First-principles data

Formula & Space group & System & Functional & Remark & Result \\
\hline
TiPt$_{3}$S$_{3}$Se$_{5}$ & Cm, monoclinic & Bi$_{Se}$ center (site 5 of 5), 1 in 10 & rVV10 & doubtful: it relaxed to a cell whose proportions differ from the given one's by over 8% & ΔE$_{sub}$ 0.60 eV \\
Ga2PSb & - & (010) film, about 7 Å thick ({11-20} on the underlying hexagonal axes), with Al for the outermost Ga & r²SCAN & - & work function Φ 4.60 eV \\
Fe$_{2}$RhAu & I4/mmm, tetragonal & (100) surface, 5.7 Å film & MS-B86bl & doubtful: it includes the strain energy of another functional's geometry & specific surface energy 2.04 J/m2 \\
Ni$_{6}$TiSi$_{2}$Ge$_{2}$ & Amm2, orthorhombic & - & r²SCAN & - & formation energy -0.48 eV atom⁻¹ \\